DFT results

Calculations on *CH3N → *CH2N + *H on Al3Ta(110) (Al-terminated) with r2SCAN+rVV10//rev-vdW-DF2 (remark: not checked against measurements) yield a ΔE of reaction with adsorbates at infinite separation of 1.10 eV.

Calculations on the reaction Ru(tmm)(CO)3* + O* → Ru(CO)3* + CH2C(CH2)CH2O* on Ru(0001) (tmm: trimethylenemethane) with r2SCAN+rVV10//rev-vdW-DF2 (remark: this method puts whole depositions too far uphill) yield a ΔE of reaction with adsorbates at infinite separation of 0.10 eV.

With HSE06-D3(BJ)//r2SCAN+rVV10, we obtain for the reaction O-H* + Hf(OtBu)4 → O-Hf(OtBu)3* + tBuOH (Hf(OtBu)4 = tetrakis(tert-butoxo)hafnium) at a full inhibitor layer of acetic acid (bound by AcOH + OH* → C2H3O2* + H2O; 3.4 per nm²), less one molecule per cell, on amorphous SiO2 with 4.1 OH/nm² (A = 1.45 nm² per cell) (remark: not checked against measurements; one patch of a glass that a learned potential made; the slab has a lower form) a reaction energy to the adsorbed products, relative to the separated reactants of -1.27 eV.

Calculations on the reaction [C4H9S]* + MoOCl4 → Cl* + [C4H9S]MoOCl3* at a full inhibitor layer of butanethiol (bound by BuSH → C4H9S* + ½ H2; 5.6 per nm²), less one molecule per cell, on clean (100)-oriented TiN surface (A = 1.78 nm² per cell) with rev-vdW-DF2//r2SCAN+rVV10 (remark: not checked against measurements; in the adsorbed product the ligand only bridges to the surface; other bonds change too; the reference layer relaxed to a lower form) yield a reaction energy to the adsorbed products, relative to the separated reactants of -1.07 eV.